DFT results

* CdZn4Te5 (I-4m2): PBEsol volume per atom 29.1 Å³/atom
* NbTa<sub>2</sub>C<sub>2</sub> (R-3m): SG4 volume per atom 12.6 Å³/atom